First-principles data

r²SCAN gives LiUNbO6 (space group P21/c) a cell volume per atom of 14 Å³/atom.

r2SCAN+rVV10 gives Tl3Y2NpTe6 (space group C2/m) a cell volume per atom of 35 Å³/atom.

r²SCAN predicts that Sr6Ag2Au (space group P21/c) has a cell volume per atom of 40 Å³/atom.

r²SCAN gives U3Cu3Sn4 (space group I-43d) a cell volume per atom of 22 Å³/atom.

r²SCAN predicts that Ba2PdCuSn4 (space group Amm2) has a cell volume per atom of 28 Å³/atom.

r2SCAN+rVV10 gives Fr2SbI5 (space group I4mm) a cell volume per atom of 50 Å³/atom.

r2SCAN+rVV10 predicts that GeCl3F (space group Cmc21) has a cell volume per atom of 27 Å³/atom.

r²SCAN gives BaH4I2O10·2H2O (space group C2/c) a cell volume per atom of 10 Å³/atom.